Simulation summary

When Cl on O's site next to a vacancy of O in θ-Al2O3 (space group C2/m) (in the lowest form on its migration path) is calculated with GGA-PBEsol (remark: a rival form or path lies close; not checked against measurements), the relaxation volume (charge +1, Fermi level at the valence band top) is 6.2 Å³ and the relaxation volume (charge +1, Fermi level at the conduction band bottom) is 13.4 Å³. We ran DD-r2SCAN on a complex of a tungsten atom occupying a hafnium lattice site and a barium atom occupying a hafnium lattice site (W<sub>Hf</sub>–Ba<sub>Hf</sub>) in m-HfO<sub>2</sub> (most stable configuration of each charge state) (remark: not checked against measurements) and found that its relaxation volume (charge -2, Fermi level at the valence band top) is 21.3 Å³ and its relaxation volume (charge -2, Fermi level at the conduction band bottom) is 18.8 Å³. When a complex of a sulfur atom occupying an oxygen lattice site and a lithium atom occupying a gallium lattice site (S<sub>O</sub>–Li<sub>Ga</sub>) in monoclinic Ga<sub>2</sub>O<sub>3</sub> (most stable configuration of each charge state) is calculated with DD-r2SCAN (remark: not checked against measurements), the relaxation volume (charge +2, Fermi level at the valence band top) is 12.1 Å³, the relaxation volume (charge +2, Fermi level at the conduction band bottom) is 26.5 Å³, the slope of the formation energy with tensile biaxial strain in the (001) plane (charge +2, Fermi level at the valence band top) is -18 meV/% and the slope of the formation energy with tensile strain under uniaxial stress along [100] (charge +2, Fermi level at the valence band top) is 83 meV/%. We ran HSE on Al on Si's site next to O on C's site in 4H-SiC (space group P63mc) (in its lowest form at each charge) (remark: not checked against measurements) and found that its relaxation volume (charge +1, Fermi level at the valence band top) is 1.1 Å³, its relaxation volume (charge +1, Fermi level at the conduction band bottom) is 1.4 Å³, its slope of the formation energy with tensile biaxial strain in the (001) plane (charge +1, Fermi level at the valence band top) is -73 meV/% and its slope of the formation energy with tensile strain under uniaxial stress along [100] (charge +1, Fermi level at the valence band top) is -29 meV/%. We ran r²SCAN on helium in an interstitial position (He<sub>i</sub>) in Ni<sub>2</sub>Si (space group No. 62) (lowest-energy site, He coordinated by 2 Ni, host Ni pushed off lattice sites) (remark: rough, from a coarse k-mesh) and found that its relaxation volume is 10.6 Å³. We ran DD-r2SCAN on a technetium atom occupying a tin lattice site (Tc<sub>Sn</sub>) in rutile SnO<sub>2</sub> (space group No. 136) (most stable configuration of each charge state) (remark: not checked against measurements) and found that its relaxation volume (charge +2, Fermi level at the valence band top) is -5.4 Å³ and its relaxation volume (charge +2, Fermi level at the conduction band bottom) is 11.9 Å³. We ran r²SCAN on a complex of a silicon atom occupying a gallium lattice site and a copper atom occupying a gallium lattice site (Si<sub>Ga</sub>–Cu<sub>Ga</sub>) in zinc-blende GaAs (most stable configuration of each charge state) and found that its relaxation volume (charge 0) is -8.7 Å³, its slope of the formation energy with tensile biaxial strain in the (001) plane (charge 0, minimum over orientations) is 32 meV/%, its slope of the formation energy with tensile biaxial strain in the (001) plane (charge 0, maximum over orientations) is 71 meV/%, its slope of the formation energy with tensile strain under uniaxial stress along [110] (charge 0, minimum over orientations) is 2 meV/% and its slope of the formation energy with tensile strain under uniaxial stress along [110] (charge 0, maximum over orientations) is 67 meV/%. When sulfur trapped by the oxygen vacancy in RuO<sub>2</sub> (space group No. 136) (S with 3 Ru and 1 O neighbors) is calculated with r²SCAN (remark: run without spin, though r2SCAN would give the crystal moments; rough, from a coarse k-mesh), the relaxation volume is 9.6 Å³. When O on N's site next to S on N's site in BN (space group F-43m) (in its lowest form at each charge) is calculated with HSE (remark: the pair may not be bound; not checked against measurements), the relaxation volume (charge +2, Fermi level at the valence band top) is 10.1 Å³, the relaxation volume (charge +2, Fermi level at the conduction band bottom) is 11.1 Å³, the slope of the formation energy with tensile biaxial strain in the (001) plane (charge +2, Fermi level at the valence band top, minimum over orientations) is -399 meV/%, the slope of the formation energy with tensile biaxial strain in the (001) plane (charge +2, Fermi level at the valence band top, maximum over orientations) is -389 meV/%, the slope of the formation energy with tensile strain under uniaxial stress along [110] (charge +2, Fermi level at the valence band top, minimum over orientations) is -209 meV/% and the slope of the formation energy with tensile strain under uniaxial stress along [110] (charge +2, Fermi level at the valence band top, maximum over orientations) is -184 meV/%. We ran r²SCAN on a complex of an oxygen self-interstitial and a tin atom occupying an indium lattice site (O<sub>i</sub>–Sn<sub>In</sub>) in bixbyite In<sub>2</sub>O<sub>3</sub> (most stable configuration of each charge state) (remark: not checked against measurements) and found that its relaxation volume (charge +1, Fermi level at the valence band top) is 6.7 Å³, its relaxation volume (charge +1, Fermi level at the conduction band bottom) is 12.1 Å³, its slope of the formation energy with tensile biaxial strain in the (001) plane (charge +1, Fermi level at the valence band top, minimum over orientations) is -98 meV/%, its slope of the formation energy with tensile biaxial strain in the (001) plane (charge +1, Fermi level at the valence band top, maximum over orientations) is -39 meV/%, its slope of the formation energy with tensile strain under uniaxial stress along [110] (charge +1, Fermi level at the valence band top, minimum over orientations) is -81 meV/% and its slope of the formation energy with tensile strain under uniaxial stress along [110] (charge +1, Fermi level at the valence band top, maximum over orientations) is 14 meV/%. When a vanadium atom occupying an yttrium lattice site in cubic Y<sub>2</sub>O<sub>3</sub> (space group No. 206) (most stable configuration of each charge state) is calculated with r²SCAN (remark: not checked against measurements), the relaxation volume (charge +1, Fermi level at the valence band top) is -14.4 Å³ and the relaxation volume (charge +1, Fermi level at the conduction band bottom) is -10.1 Å³. We ran DD-r2SCAN on a complex of hydrogen in an interstitial position and a nitrogen-on-oxygen antisite (H<sub>i</sub>–N<sub>O</sub>) in sinoite (Si<sub>2</sub>N<sub>2</sub>O) (most stable configuration of each charge state) (remark: not checked against measurements) and found that its relaxation volume (charge +1, Fermi level at the valence band top) is -0.7 Å³ and its relaxation volume (charge +1, Fermi level at the conduction band bottom) is 9.4 Å³. We ran DD-r2SCAN on a complex of fluorine in an interstitial position and a zinc atom occupying a gallium lattice site (F<sub>i</sub>–Zn<sub>Ga</sub>) in hexagonal GaN (most stable configuration of each charge state) (remark: not checked against measurements) and found that its relaxation volume (charge 0) is 11.4 Å³, its slope of the formation energy with tensile biaxial strain in the (001) plane (charge 0) is -269 meV/%, its slope of the formation energy with tensile strain under uniaxial stress along [100] (charge 0, minimum over orientations) is -139 meV/% and its slope of the formation energy with tensile strain under uniaxial stress along [100] (charge 0, maximum over orientations) is -36 meV/%. When Br migration by the interstitial mechanism in RhAl (space group Pm-3m) (at the highest saddle for diffusion in three dimensions, Br next to 4 Al and 2 Rh) is calculated with r²SCAN (remark: rough, from a coarse k-mesh), the relaxation volume is 34.6 Å³. When a complex of a sulfur atom occupying a nitrogen lattice site and a gallium atom occupying an aluminum lattice site (S<sub>N</sub>–Ga<sub>Al</sub>) in wurtzite AlN (most stable configuration of each charge state) is calculated with HSE (remark: not checked against measurements), the relaxation volume (charge -1, Fermi level at the valence band top) is 20.0 Å³, the relaxation volume (charge -1, Fermi level at the conduction band bottom) is 13.0 Å³, the slope of the formation energy with tensile biaxial strain in the (001) plane (charge -1, Fermi level at the valence band top) is -424 meV/%, the slope of the formation energy with tensile strain under uniaxial stress along [100] (charge -1, Fermi level at the valence band top, minimum over orientations) is -152 meV/% and the slope of the formation energy with tensile strain under uniaxial stress along [100] (charge -1, Fermi level at the valence band top, maximum over orientations) is -149 meV/%. We ran DD-r2SCAN on a complex of substitutional oxygen and substitutional magnesium (O<sub>C</sub>–Mg<sub>C</sub>) in C (space group No. 227) (most stable configuration of each charge state) and found that its relaxation volume (charge -1, Fermi level at the valence band top) is 12.3 Å³, its relaxation volume (charge -1, Fermi level at the conduction band bottom) is 11.4 Å³, its slope of the formation energy with tensile biaxial strain in the (001) plane (charge -1, Fermi level at the valence band top, minimum over orientations) is -723 meV/%, its slope of the formation energy with tensile biaxial strain in the (001) plane (charge -1, Fermi level at the valence band top, maximum over orientations) is -479 meV/%, its slope of the formation energy with tensile strain under uniaxial stress along [110] (charge -1, Fermi level at the valence band top, minimum over orientations) is -432 meV/% and its slope of the formation energy with tensile strain under uniaxial stress along [110] (charge -1, Fermi level at the valence band top, maximum over orientations) is -222 meV/%.